DFT results

[r²SCAN+rVV10] Se2 Sr1 [I4/mcm]: Se 4p orbital occupancy per atom = 4.8, band center ε_4p − E_VBM of occupied Se states = -3.02 eV
[r²SCAN+U+rVV10] HgFeBr4 [P-42c]: Hg 5d orbital occupancy per atom = 10, band center ε_5d − E_VBM of occupied Hg states = -6.23 eV, Fe 3d orbital occupancy per atom = 6.2, band center ε_3d − E_VBM of occupied Fe states = -3.91 eV, Br 4p orbital occupancy per atom = 5.5, band center ε_4p − E_VBM of occupied Br states = -2.20 eV
[r2SCAN meta-GGA] Au1 Pd5 Y2 [I4/mmm]: Y 4d orbital occupancy per atom = 2.0, DOS-weighted average of E − EF over occupied Y 4d states = -3.04 eV, Pd 4d orbital occupancy per atom = 9.3, DOS-weighted average of E − EF over occupied Pd 4d states = -2.81 eV, Au 5d orbital occupancy per atom = 9.6, DOS-weighted average of E − EF over occupied Au 5d states = -4.95 eV
[r²SCAN+U] Mg1 O4 Ti2 [P1]: Ti 3d orbital occupancy per atom = 2.2, band center ε_3d − E_VBM of occupied Ti states = -3.51 eV, O 2p orbital occupancy per atom = 5.1, band center ε_2p − E_VBM of occupied O states = -5.10 eV
[r²SCAN+rVV10] C16H12Br2N4Zn [P-1]: H 1s orbital occupancy per atom = 0.7, band center ε_1s − E_VBM of occupied H states = -5.63 eV, Br 4p orbital occupancy per atom = 5.7, band center ε_4p − E_VBM of occupied Br states = -0.79 eV
[r2SCAN meta-GGA] As1 Cu1 O5 Sn1 [C2/c]: Cu 3d orbital occupancy per atom = 9.7, DOS-weighted average of E − EF over occupied Cu 3d states = -0.58 eV, Sn 5s orbital occupancy per atom = 0.6, DOS-weighted average of E − EF over occupied Sn 5s states = -9.56 eV, Sn 5p orbital occupancy per atom = 0.9, DOS-weighted average of E − EF over occupied Sn 5p states = -7.13 eV
[r2SCAN meta-GGA] CsS2IO8 [C2/m]: Cs 5p orbital occupancy per atom = 6.0, band center ε_5p − E_VBM of occupied Cs states = -5.45 eV, S 3p orbital occupancy per atom = 1.2, band center ε_3p − E_VBM of occupied S states = -6.08 eV, I 5p orbital occupancy per atom = 3.3, band center ε_5p − E_VBM of occupied I states = -3.08 eV
[r2SCAN meta-GGA] ZnSiAs2 [R3m]: Zn 3d orbital occupancy per atom = 10, DOS-weighted average of E − EF over occupied Zn 3d states = -7.30 eV, Si 3p orbital occupancy per atom = 2.4, As 4s orbital occupancy per atom = 1.7, DOS-weighted average of E − EF over occupied As 4s states = -11.53 eV, As 4p orbital occupancy per atom = 4.0
[r2SCAN meta-GGA] C1 Nb3 Zn1 [Cmcm]: Nb 4d orbital occupancy per atom = 4.3, DOS-weighted average of E − EF over occupied Nb 4d states = -2.34 eV, Zn 3d orbital occupancy per atom = 9.9, DOS-weighted average of E − EF over occupied Zn 3d states = -7.13 eV, C 2p orbital occupancy per atom = 3.2, DOS-weighted average of E − EF over occupied C 2p states = -4.17 eV
[r²SCAN+U] Co1 Cr1 Ga1 O4 [P4122]: Co 3d orbital occupancy per atom = 7.2, band center ε_3d − E_VBM of occupied Co states = -2.56 eV, Ga 4s orbital occupancy per atom = 0.5, band center ε_4s − E_VBM of occupied Ga states = -6.74 eV, Ga 4p orbital occupancy per atom = 0.8, band center ε_4p − E_VBM of occupied Ga states = -4.79 eV
[r2SCAN meta-GGA] Ag5 Au6 Pd1 [C2/m]: Pd 4d orbital occupancy per atom = 9.5, DOS-weighted average of E − EF over occupied Pd 4d states = -2.13 eV, Ag 4d orbital occupancy per atom = 9.9, DOS-weighted average of E − EF over occupied Ag 4d states = -4.63 eV, Au 5d orbital occupancy per atom = 9.8, DOS-weighted average of E − EF over occupied Au 5d states = -4.32 eV
[r2SCAN meta-GGA] Ac1 F11 Zr2 [Ibam]: F 2p orbital occupancy per atom = 5.5, band center ε_2p − E_VBM of occupied F states = -1.45 eV
[r²SCAN+rVV10] Cl12 Co1 La7 [R-3]: La 5d orbital occupancy per atom = 1.8, band center ε_5d − E_VBM of occupied La states = -3.10 eV, La 4f orbital occupancy per atom = 0.2, band center ε_4f − E_VBM of occupied La states = -3.09 eV, Co 3d orbital occupancy per atom = 7.7, band center ε_3d − E_VBM of occupied Co states = -1.88 eV
[r2SCAN meta-GGA] Fe4 Ga8 Sc1 [I4/mmm]: Sc 3d orbital occupancy per atom = 1.9, DOS-weighted average of E − EF over occupied Sc 3d states = -2.16 eV, Fe 3d orbital occupancy per atom = 6.9, DOS-weighted average of E − EF over occupied Fe 3d states = -2.56 eV, Ga 4s orbital occupancy per atom = 1.1, DOS-weighted average of E − EF over occupied Ga 4s states = -7.18 eV
[r2SCAN meta-GGA] Ce1 Co1 Si1 [P4/nmm]: Ce 5d orbital occupancy per atom = 2.5, DOS-weighted average of E − EF over occupied Ce 5d states = -2.12 eV, Ce 4f orbital occupancy per atom = 1.1, DOS-weighted average of E − EF over occupied Ce 4f states = -0.50 eV, Co 3d orbital occupancy per atom = 7.9, DOS-weighted average of E − EF over occupied Co 3d states = -2.05 eV
[r2SCAN meta-GGA] As4 Cu2 La3 Zn2 [P-3m1]: La 5d orbital occupancy per atom = 2.3, DOS-weighted average of E − EF over occupied La 5d states = -2.56 eV, La 4f orbital occupancy per atom = 0.2, DOS-weighted average of E − EF over occupied La 4f states = -2.37 eV, Cu 3d orbital occupancy per atom = 9.7, DOS-weighted average of E − EF over occupied Cu 3d states = -3.60 eV
[r²SCAN+rVV10] Cl3 Ga1 Sn1 [R-3]: Ga 4s orbital occupancy per atom = 1.9, band center ε_4s − E_VBM of occupied Ga states = -2.61 eV, Ga 4p orbital occupancy per atom = 0.9, Sn 5s orbital occupancy per atom = 1.9, band center ε_5s − E_VBM of occupied Sn states = -4.54 eV, Sn 5p orbital occupancy per atom = 1.4
[r2SCAN meta-GGA] LaRhPtP [P4/nmm]: La 5d orbital occupancy per atom = 2.1, DOS-weighted average of E − EF over occupied La 5d states = -3.36 eV, La 4f orbital occupancy per atom = 0.2, DOS-weighted average of E − EF over occupied La 4f states = -2.50 eV, Rh 4d orbital occupancy per atom = 8.1, DOS-weighted average of E − EF over occupied Rh 4d states = -3.69 eV
[r2SCAN meta-GGA] Mo1 Nb1 Ta2 [F-43m]: Ta 5d orbital occupancy per atom = 4.0, DOS-weighted average of E − EF over occupied Ta 5d states = -1.78 eV, Nb 4d orbital occupancy per atom = 4.3, DOS-weighted average of E − EF over occupied Nb 4d states = -1.88 eV, Mo 4d orbital occupancy per atom = 5.3, DOS-weighted average of E − EF over occupied Mo 4d states = -1.93 eV
[r2SCAN meta-GGA] Ga2 Mn1 Sc8 [Immm]: Ga 4p orbital occupancy per atom = 3.0, DOS-weighted average of E − EF over occupied Ga 4p states = -1.96 eV
[r²SCAN+rVV10] C15H10CsNO4 [P21]: N 2p orbital occupancy per atom = 3.5, band center ε_2p − E_VBM of occupied N states = -5.99 eV, H 1s orbital occupancy per atom = 0.7, band center ε_1s − E_VBM of occupied H states = -5.66 eV
[r2SCAN meta-GGA] Ga4 La1 Ni2 [Pnma]: La 5d orbital occupancy per atom = 2.2, DOS-weighted average of E − EF over occupied La 5d states = -2.40 eV, La 4f orbital occupancy per atom = 0.2, DOS-weighted average of E − EF over occupied La 4f states = -1.59 eV, Ni 3d orbital occupancy per atom = 8.9, DOS-weighted average of E − EF over occupied Ni 3d states = -2.02 eV
[r2SCAN meta-GGA] Mg2 P1 Pd3 [R-3m]: Pd 4d orbital occupancy per atom = 9.4, DOS-weighted average of E − EF over occupied Pd 4d states = -3.78 eV, P 3p orbital occupancy per atom = 3.8, DOS-weighted average of E − EF over occupied P 3p states = -5.04 eV
[r2SCAN meta-GGA] Mn2 Ni5 Zn2 [C2/m]: Mn 3d orbital occupancy per atom = 5.7, DOS-weighted average of E − EF over occupied Mn 3d states = -2.80 eV, Ni 3d orbital occupancy per atom = 8.9, DOS-weighted average of E − EF over occupied Ni 3d states = -2.08 eV, Zn 3d orbital occupancy per atom = 10, DOS-weighted average of E − EF over occupied Zn 3d states = -7.50 eV
[r²SCAN+rVV10] Ir1 La4 P1 S2 [P2/m]: La 5d orbital occupancy per atom = 2.0, DOS-weighted average of E − EF over occupied La 5d states = -3.08 eV, La 4f orbital occupancy per atom = 0.2, DOS-weighted average of E − EF over occupied La 4f states = -2.50 eV, Ir 5d orbital occupancy per atom = 8.0, DOS-weighted average of E − EF over occupied Ir 5d states = -2.69 eV
[r²SCAN+rVV10] Bi2 Nb1 [I4/mcm]: Nb 4d orbital occupancy per atom = 4.4, DOS-weighted average of E − EF over occupied Nb 4d states = -2.32 eV, Bi 6s orbital occupancy per atom = 1.7, DOS-weighted average of E − EF over occupied Bi 6s states = -11.38 eV, Bi 6p orbital occupancy per atom = 3.2, DOS-weighted average of E − EF over occupied Bi 6p states = -3.37 eV
[r2SCAN meta-GGA] In3 K2 [I4/mmm]: K 3p orbital occupancy per atom = 6.0, band center ε_3p − E_VBM of occupied K states = -15.67 eV, In 5s orbital occupancy per atom = 1.2, band center ε_5s − E_VBM of occupied In states = -5.15 eV, In 5p orbital occupancy per atom = 2.3, band center ε_5p − E_VBM of occupied In states = -2.09 eV
[r2SCAN meta-GGA] Ga1 La1 Pd2 Zn1 [I-4m2]: Zn 3d orbital occupancy per atom = 10, DOS-weighted average of E − EF over occupied Zn 3d states = -7.43 eV, Ga 4s orbital occupancy per atom = 1.3, DOS-weighted average of E − EF over occupied Ga 4s states = -6.59 eV, Ga 4p orbital occupancy per atom = 2.3, DOS-weighted average of E − EF over occupied Ga 4p states = -2.97 eV
[r²SCAN+U+rVV10] LiTl2CrBr6 [P21/c]: Tl 6s orbital occupancy per atom = 2.0, band center ε_6s − E_VBM of occupied Tl states = -3.30 eV, Tl 6p orbital occupancy per atom = 0.8, Cr 3d orbital occupancy per atom = 4.5, band center ε_3d − E_VBM of occupied Cr states = -2.56 eV, Br 4p orbital occupancy per atom = 5.4
[r²SCAN+rVV10] Ba2CaTe3 [P-3m1]: Ba 5p orbital occupancy per atom = 6.0, band center ε_5p − E_VBM of occupied Ba states = -12.67 eV, Te 5s orbital occupancy per atom = 1.9, band center ε_5s − E_VBM of occupied Te states = -9.57 eV, Te 5p orbital occupancy per atom = 5.4, band center ε_5p − E_VBM of occupied Te states = -1.22 eV
[r2SCAN meta-GGA] Co1 Ga2 Ta1 [P4/mmm]: Ta 5d orbital occupancy per atom = 4.1, DOS-weighted average of E − EF over occupied Ta 5d states = -2.63 eV, Co 3d orbital occupancy per atom = 8.0, DOS-weighted average of E − EF over occupied Co 3d states = -1.79 eV, Ga 4s orbital occupancy per atom = 1.0, DOS-weighted average of E − EF over occupied Ga 4s states = -7.75 eV
[r2SCAN meta-GGA] BaCuF5 [Imma]: Ba 5p orbital occupancy per atom = 5.9, band center ε_5p − E_VBM of occupied Ba states = -9.14 eV, Cu 3d orbital occupancy per atom = 8.7, band center ε_3d − E_VBM of occupied Cu states = -3.37 eV, F 2p orbital occupancy per atom = 5.7, band center ε_2p − E_VBM of occupied F states = -1.96 eV